DFT results

Crystal; Symmetry; Theory; Formation energy from the elements [eV atom⁻¹]
monoclinic Sc3BiSbTe; C2, monoclinic; DFT-PBEsol; -0.98
orthorhombic Hg2Sn4TeSSe4; Cmmm, orthorhombic; DFT-PBEsol; -0.31
monoclinic BaSF; C2/m, monoclinic; hybrid DFT (HSE06); -2.82
monoclinic ScIrO4 (scandium iridium oxide); P21/c, monoclinic; r2SCAN+rVV10; -2.09